DFT results

[r2SCAN+rVV10 with HSE06 band edges] hexagonal molybdenum disulfide (0001)/cubic hafnium oxide (111): valence band offset ΔE_v (positive if lower in the substrate) = 2.23 eV, conduction band offset ΔE_c (positive if lower in the substrate) = -1.76 eV [measured: the interface of HfO2 with MoS2: conduction band offset = 1.52 eV (HfO2's edge is the higher, monolayer MoS2)]